compound; symmetry; system; method; remark; substitution energy [eV]
ordered Sn0.5Si0.5O2; P21, No. 4; nitrogen substituting for oxygen (site 1 of 4), on 1 of 16 sublattice sites; r²SCAN; doubtful: it includes the strain energy of another functional's geometry; 4.78
β-NaFeO2-type magnesium silicon nitride; -; antimony substituting for silicon, on 1 of 8 sublattice sites; MACE-MPA-0 (machine-learned potential); -; 4.75
Ge7Si5; R3, No. 146; phosphorus substituting for silicon (site 1 of 5), on 1 of 10 sublattice sites; r²SCAN; -; 0.49
ordered Sb2Se0.5S2.5; P21/m, No. 11; arsenic substituting for selenium, on 1 of 4 sublattice sites; PBE+D3; doubtful: it includes the strain energy of another functional's geometry; 1.41
GaInBAs3; P3m1, No. 156; selenium substituting for arsenic (next to 3 B and 1 Ga), on 1 of 12 sublattice sites; GGA-PBEsol; doubtful: it includes the strain energy of another functional's geometry; -0.03
Sr4As2O; I4/mmm, No. 139; barium substituting for strontium (10-fold site), on 1 of 20 sublattice sites; MACE-MPA-0 (machine-learned potential); -; -0.01
MoSSe; P-6m2; Ta substituting for Mo (next to 6 Se), 1 in 8; MACE-MPA-0 (machine-learned potential); doubtful: it includes the strain energy of another functional's geometry; -0.15
SnGe2Si2; Cm; Al substituting for Si (site 3 of 4), 1 in 12; GGA-PBE; -; -0.11
W3NbS2Se6; P3m1, No. 156; phosphorus substituting for selenium (site 1 of 6), on 1 of 18 sublattice sites; rev-vdW-DF2; -; 1.20
tantalum pentoxide; Cmmm, No. 65; titanium substituting for tantalum, on 1 of 8 sublattice sites; MACE-MPA-0 (machine-learned potential); -; 1.10
Si4GeC3; Cmm2, No. 35; antimony substituting for germanium, at a (110) biaxial strain of -3% (ordered structure's axes), site fraction 1/4; PET-OMAD-S (machine-learned potential); -; 2.11
Hf3Nb5N8; Pmm2; O substituting for N (site 2 of 4), 1 in 16; r²SCAN; doubtful: it includes the strain energy of another functional's geometry; -1.30